{"formula": "ScInN₂", "sg": "Pmc2₁", "xc": "HSE06", "calculated band gap [eV]": 2.81}
{"formula": "Cu₂BeGeTe₄", "sg": "I4̄", "xc": "r2SCAN+rVV10", "volume [Å³/atom]": 25.3}
{"formula": "Sr₃Zn₂Sb₄", "sg": "C2/m", "xc": "r2SCAN+rVV10", "shear modulus [GPa]": 25, "Young's modulus [GPa]": 62}
{"formula": "Zn24Ga23SbO24N24", "sg": "Cm", "xc": "HSE06", "calculated band gap [eV]": 1.73}
{"formula": "HfTi3C2", "sg": "P-3m1", "xc": "r2SCAN", "shear modulus [GPa]": 50, "Young's modulus [GPa]": 135}
{"formula": "M-erbium orthotantalate", "xc": "r2SCAN", "density [g/cm³]": 9.53, "energy above competing phases [meV/atom]": -61}
{"formula": "Y₇InV₈O₃₂", "sg": "I4̄", "case": "(100) surface", "xc": "r2SCAN", "remark": "perhaps lowered by a distortion", "surface energy [J/m2]": 1.51}
{"formula": "Co2Ta4Se13", "sg": "C2/m", "xc": "r2SCAN+rVV10", "net moment [μB/atom]": 0.00}
{"formula": "Th₂GeI₂", "sg": "R3̄m", "xc": "r2SCAN+D4", "net moment [μB/atom]": 0.00}
{"formula": "Ti₃SiN", "sg": "Cmcm", "xc": "LDA", "energy of formation [eV/atom]": -1.40}
{"formula": "cubic scandium sesquioxide", "case": "(111) surface", "xc": "r2SCAN", "surface energy [J/m2]": 1.14}
{"formula": "gamma-phase Ni₂Zn₁₁", "xc": "r2SCAN", "energy of formation [eV/atom]": -0.17}
{"formula": "cadmium pyrotantalate (Cd₂Ta₂O₇)", "sg": "C2/m", "xc": "derived from HSE06, and from the study of self-trapping (r2SCAN, with the carrier's self-interaction removed), with any spin-orbit correction", "calculated band gap, with any spin-orbit shift, less the depth of the self-trapped hole's level [eV]": 3.82}
{"formula": "Ru2Si", "sg": "Pnma", "case": "(010) surface", "xc": "r2SCAN", "surface energy [J/m2]": 2.39}
{"formula": "Ce₄Ni₃Ga₁₆", "sg": "P4/mmm", "xc": "r2SCAN", "net moment [μB/atom]": 0.00}
{"formula": "ZnSnAsP", "sg": "Cc", "xc": "HSE06", "calculated least direct gap [eV]": 1.21, "calculated band gap with spin-orbit coupling [eV]": 1.15}
{"formula": "1T-PtS2", "sg": "P-3m1", "xc": "r2SCANh", "net moment [μB/atom]": 0.00}
{"formula": "HfVGe", "sg": "I4/mmm", "case": "(114) surface", "xc": "r2SCAN", "surface energy [J/m2]": 2.18}
{"formula": "Ca₈Zn₇BeO₁₆", "sg": "Cm", "case": "(100) surface", "xc": "r2SCAN", "surface energy [J/m2]": 1.11}
{"formula": "Gd₁₂BiNb₃O₂₈", "sg": "C2/m", "xc": "HSE06", "calculated band gap [eV]": 3.31}
{"formula": "MnCo5Ga2", "sg": "R-3m", "case": "(11-20) surface", "xc": "r2SCAN", "work function [eV]": 4.60}
{"formula": "Ag₁₆PtSn₇Te₁₆Se₈", "sg": "Pm", "xc": "r2SCAN+rVV10", "energy of formation [eV/atom]": -0.13}
{"formula": "CuBe₈Al₇Si₈N₂₄", "sg": "P1", "xc": "r2SCAN", "energy of formation [eV/atom]": -1.31}
{"formula": "MnFe₂Co₃", "sg": "P4/mmm", "xc": "r2SCAN", "shear modulus [GPa]": 126, "Young's modulus [GPa]": 315}
{"formula": "Sr₃W₂O₉", "sg": "C2/c", "xc": "py-sc-fermi, on r2SCAN's energies with HSE06's band edges", "log10 of the free electrons per cm³ at 300 K": 10.9, "Fermi level at 300 K, below the conduction-band bottom [eV]": 0.52}
{"formula": "Mn₃₁MoN₃₂", "sg": "I4/mmm", "xc": "r2SCAN", "shear modulus [GPa]": 124, "Young's modulus [GPa]": 311}
{"formula": "Y₁₂Si₅S₂₈", "sg": "P1", "case": "(010) surface", "xc": "r2SCAN+rVV10", "surface energy [J/m2]": 0.81}
{"formula": "GaSBr₇", "sg": "Pc", "case": "P on the S site (PS)", "xc": "the study of a defect (r2SCAN+rVV10, against HSE06's band edges, with one trapped carrier's self-interaction removed)", "defect's formation energy in mid-gap, under the growth that favours it [eV]": 0.70}
{"formula": "CuNb₂Te₄", "sg": "Pm", "xc": "r2SCAN+rVV10", "shear modulus [GPa]": 34, "Young's modulus [GPa]": 87}
{"formula": "barium aluminum pentafluoride (BaAlF₅)", "sg": "P2₁2₁2₁", "xc": "r2SCAN", "net moment [μB/atom]": 0.00}
{"formula": "Tl3AsO4", "sg": "P63", "xc": "r2SCAN", "volume [Å³/atom]": 21.5}
{"formula": "Hf₃C₂O", "sg": "P3̄m1", "xc": "r2SCAN", "volume [Å³/atom]": 12.3}